{"compound": "Ge11Si3", "space_group": "R3m", "method": "PET-OMAD-S (machine-learned potential)", "min. optical phonon freq. at Γ (imag. as negative) [cm-1]": 36.11, "lattice thermal conductivity (κ_xx + κ_yy + κ_zz)/3 at room temperature [W m⁻¹ K⁻¹]": 28.50, "lattice thermal conductivity perpendicular to the c axis at room temperature [W m⁻¹ K⁻¹]": 31.76, "lattice thermal conductivity κ_L along c at room temperature [W m⁻¹ K⁻¹]": 21.98, "directionally averaged lattice thermal conductivity at room temperature without isotope scattering [W m⁻¹ K⁻¹]": 31.82}
{"compound": "CMgSc2Sn", "space_group": "P4/mmm", "method": "DFT (PBEsol)", "min. optical phonon freq. at Γ (imag. as negative) [cm-1]": 141.8}
{"compound": "zincblende beryllium sulfide", "space_group": "F-43m", "system": "-1% biaxial strain in the (110) plane", "method": "DFT (r2SCAN)", "min. optical phonon freq. at Γ (imag. as negative) [cm-1]": 569.4}
{"compound": "La2NO3Pd2", "space_group": "Fmmm", "method": "DFT (r2SCAN)", "min. optical phonon freq. at Γ (imag. as negative) [cm-1]": -289.2}
{"compound": "In2Te", "space_group": "P-3m1", "method": "DFT (PBEsol)", "min. optical phonon freq. at Γ (imag. as negative) [cm-1]": 79.42}
{"compound": "MgPb3Se4", "space_group": "P4/mmm", "method": "hybrid DFT (HSE06)", "min. optical phonon freq. at Γ (imag. as negative) [cm-1]": -100.4}
{"compound": "Ga5InP3Sb3", "space_group": "P3m1", "system": "-1% biaxial strain in the (11-20) plane", "method": "DFT (r2SCAN)", "min. optical phonon freq. at Γ (imag. as negative) [cm-1]": 26.78}
{"compound": "A15 AuTa3", "system": "+1% uniaxial strain along [001]", "method": "MACE-MPA-0 (machine-learned potential)", "min. optical phonon freq. at Γ (imag. as negative) [cm-1]": 52.70}